r²SCAN+rVV10 gives Sn2TeS3 (C2/m) an average Bader volume of Sn of 16.0 Å³, an average Bader volume of Te of 37.0 Å³ and an average Bader volume of S of 28.4 Å³.
r2SCAN gives hexagonal intermetallic SmMgIn (P-62m) an average Bader volume of Sm of 23.1 Å³, an average Bader volume of Mg of 9.2 Å³ and an average Bader volume of In of 46.8 Å³.
r2SCAN gives SrPa4O10 (I4/mmm) an average Bader volume of Sr of 15.6 Å³, an average Bader volume of Pa of 15.8 Å³ and an average Bader volume of O of 12.7 Å³.
r²SCAN+U predicts that monoclinic strontium vanadium oxide (SrVO3) (P2_1/m) has an average Bader volume of Sr of 17.2 Å³, an average Bader volume of V of 8.2 Å³ and an average Bader volume of O of 16.6 Å³.
r2SCAN predicts that tetragonal gadolinium scandium silicide (GdScSi) (I4/mmm) has an average Bader volume of Gd of 21.1 Å³, an average Bader volume of Sc of 14.4 Å³ and an average Bader volume of Si of 33.3 Å³.
r2SCAN predicts that cubic cobalt manganese selenide (Co2MnSe4) (Fd-3m) has an average Bader volume of Co of 10.5 Å³, an average Bader volume of Mn of 14.9 Å³ and an average Bader volume of Se of 24.0 Å³.
r2SCAN gives KTl2In3F12 (R-3m) an average Bader volume of K of 19.3 Å³, an average Bader volume of Tl of 35.5 Å³, an average Bader volume of In of 11.2 Å³ and an average Bader volume of F of 16.7 Å³.
r2SCAN predicts that CaPdAlGe2 (I-4m2) has an average Bader volume of Ca of 13.8 Å³, an average Bader volume of Pd of 21.7 Å³, an average Bader volume of Al of 8.4 Å³ and an average Bader volume of Ge of 24.8 Å³.
r²SCAN+rVV10 gives LiInP2Se6 (C2) an average Bader volume of Li of 3.8 Å³, an average Bader volume of In of 17.1 Å³, an average Bader volume of P of 14.6 Å³ and an average Bader volume of Se of 32.2 Å³.
r2SCAN gives rhombohedral intermetallic Ti6VIn (R-3m) an average Bader volume of Ti of 15.5 Å³, an average Bader volume of V of 21.4 Å³ and an average Bader volume of In of 28.1 Å³.
r2SCAN predicts that Na2Ca3Al2F14 (I213) has an average Bader volume of Na of 8.6 Å³, an average Bader volume of Ca of 11.3 Å³, an average Bader volume of Al of 3.0 Å³ and an average Bader volume of F of 14.7 Å³.
r²SCAN+U predicts that triclinic RaCuP2O7 (P-1) has an average Bader volume of Ra of 27.2 Å³, an average Bader volume of Cu of 10.5 Å³, an average Bader volume of P of 2.8 Å³ and an average Bader volume of O of 15.1 Å³.
r2SCAN gives monoclinic copper scandium selenide (Cu2ScSe3) (C2/m) an average Bader volume of Cu of 13.9 Å³, an average Bader volume of Sc of 10.7 Å³ and an average Bader volume of Se of 29.1 Å³.
r²SCAN+rVV10 gives In4Te3 (Pnnm) an average Bader volume of In of 26.1 Å³ and an average Bader volume of Te of 40.1 Å³.
r2SCAN predicts that LaCu7Zn5 (Imm2) has an average Bader volume of La of 20.9 Å³, an average Bader volume of Cu of 13.9 Å³ and an average Bader volume of Zn of 13.6 Å³.
r2SCAN gives orthorhombic ordered Ta0.5Nb0.5Mo2 (Cmmm) an average Bader volume of Ta of 15.7 Å³, an average Bader volume of Nb of 14.6 Å³ and an average Bader volume of Mo of 16.9 Å³.
r2SCAN predicts that orthorhombic intermetallic CaMgPtIn (Cmc2_1) has an average Bader volume of Ca of 14.7 Å³, an average Bader volume of Mg of 8.1 Å³, an average Bader volume of Pt of 35.4 Å³ and an average Bader volume of In of 31.3 Å³.
r2SCAN gives Cu2(SO4)3 (C2/c) an average Bader volume of Cu of 9.5 Å³, an average Bader volume of S of 3.6 Å³ and an average Bader volume of O of 15.2 Å³.
r²SCAN+rVV10 gives monoclinic strontium tin selenide (SrSn3Se4) (Pm) an average Bader volume of Sr of 19.3 Å³, an average Bader volume of Sn of 24.7 Å³ and an average Bader volume of Se of 32.1 Å³.
r²SCAN+U+rVV10 gives rhombohedral lead manganese bromide (PbMn3Br8) (R-3m) an average Bader volume of Pb of 23.7 Å³, an average Bader volume of Mn of 12.7 Å³ and an average Bader volume of Br of 35.7 Å³.
r²SCAN+rVV10 predicts that triclinic C13H10F2N2O3 (P-1) has an average Bader volume of C of 9.2 Å³, an average Bader volume of H of 5.1 Å³, an average Bader volume of O of 17.6 Å³, an average Bader volume of N of 15.7 Å³ and an average Bader volume of F of 14.4 Å³.
r2SCAN predicts that orthorhombic intermetallic Y6Ga2Al (Immm) has an average Bader volume of Y of 22.6 Å³, an average Bader volume of Ga of 32.3 Å³ and an average Bader volume of Al of 44.9 Å³.
r2SCAN predicts that BaAgAl2 (R-3m) has an average Bader volume of Ba of 32.0 Å³, an average Bader volume of Ag of 33.0 Å³ and an average Bader volume of Al of 21.6 Å³.
r2SCAN gives tetragonal strontium platinum gallium germanide (Sr2Pt4GaGe3) (P-4m2) an average Bader volume of Sr of 17.6 Å³, an average Bader volume of Pt of 24.4 Å³, an average Bader volume of Ga of 14.7 Å³ and an average Bader volume of Ge of 16.4 Å³.
r2SCAN gives rhombohedral strontium hafnium oxide (SrHfO3) (R-3) an average Bader volume of Sr of 16.9 Å³, an average Bader volume of Hf of 10.3 Å³ and an average Bader volume of O of 15.6 Å³.
r2SCAN gives orthorhombic intermetallic YPdAl (Pbcm) an average Bader volume of Y of 16.3 Å³, an average Bader volume of Pd of 28.2 Å³ and an average Bader volume of Al of 15.3 Å³.
r2SCAN gives HgAl4O7 (C2/c) an average Bader volume of Hg of 19.3 Å³, an average Bader volume of Al of 3.5 Å³ and an average Bader volume of O of 16.6 Å³.
r2SCAN predicts that orthorhombic intermetallic Mg3Cu4Ga4 (Immm) has an average Bader volume of Mg of 6.7 Å³, an average Bader volume of Cu of 20.2 Å³ and an average Bader volume of Ga of 18.8 Å³.
r2SCAN gives Sc2HfN3 (P-3m1) an average Bader volume of Sc of 8.8 Å³, an average Bader volume of Hf of 10.8 Å³ and an average Bader volume of N of 13.4 Å³.
r²SCAN+rVV10 gives Y2NI3 (C2/m) an average Bader volume of Y of 15.3 Å³, an average Bader volume of N of 19.1 Å³ and an average Bader volume of I of 44.6 Å³.
r2SCAN gives orthorhombic silver palladium tin sulfide (AgPdSnS4) (Imma) an average Bader volume of Ag of 22.0 Å³, an average Bader volume of Pd of 15.0 Å³, an average Bader volume of Sn of 15.0 Å³ and an average Bader volume of S of 23.4 Å³.
r2SCAN gives tetragonal niobium technetium oxide (NbTcO4) (I4_1md) an average Bader volume of Nb of 9.4 Å³, an average Bader volume of Tc of 10.9 Å³ and an average Bader volume of O of 11.9 Å³.